V5Ge3 [P63/mcm, #193] (+1.5% (0001) biaxial strain) was studied in r2SCAN (remark: doubtful), where its strain normal to the (0001) plane equals -0.316 %.
Within r²SCAN+rVV10, GeAs2Te4 [R-3m, #166] (-0.5% (0001) biaxial strain) is found to have a strain normal to the (0001) plane of 0.573 %.
Sn3Ta2Te10 [P-3m1, #164] (+1% (0001) biaxial strain) was studied in r²SCAN+D3(BJ), where its strain normal to the (0001) plane equals -0.725 %.
Within r2SCAN, BiHfMg2O6 [R3, #146] (+2.4% (0001) biaxial strain) is found to have a strain normal to the (0001) plane of -1.853 %.